Calculations on a (010) slab of SnGe₄Se₂Te₃ [Cm] (8.2 Å film) with DFT-PBEsol yield a theoretical band gap of 0.56 eV. Calculations on YAlN₂ [R3m] with hybrid DFT (HSE06) yield a theoretical band gap of 2.90 eV. Calculations on the (110) surface of zinc-blende GaP [F-43m] (9.6 Å film) with hybrid DFT (HSE06) yield a theoretical band gap of 1.57 eV. As measured, bulk GaP (zinc-blende, F-43m) has a band gap of 2.3 eV (indirect). Calculations on a (010) slab of Mg₂Zn₄S₃Te₃ [Cm] (12.4 Å film) with HSE06@PBE yield a theoretical band gap of 2.58 eV. Calculations on a (001) slab of rocksalt PbSe [Fm3̄m] (18.5 Å film) with hybrid DFT (HSE06) yield a theoretical band gap of 1.14 eV. As measured, bulk PbSe (cubic, Fm-3m) has a band gap of 0.27 eV (300 K). With r2SCAN+rVV10, we obtain for TaW₂MoS₈ [P1] a theoretical band gap of 0.00 eV. Calculations on a (010) slab of Li₂AgCl₃ [Immm] (7.9 Å film) with hybrid DFT (HSE06) yield a theoretical band gap of 4.61 eV. With DFT-PBE, we obtain for a (101̄0) slab of w-BN [P6₃mc] (8.8 Å film) a theoretical band gap of 3.76 eV. As measured, bulk BN (phase not stated) has a band gap of 6.4 eV (300 K, indirect).